{"formula": "CsAgC2 (cesium silver carbide)", "sg": "P4_2/mmc, tetragonal", "xc": "r2SCAN meta-GGA", "theoretical band gap [eV]": 2.7}
{"formula": "intermetallic VMoPt8", "sg": "P4/m, tetragonal", "xc": "HSEsol", "theoretical band gap [eV]": 0.0}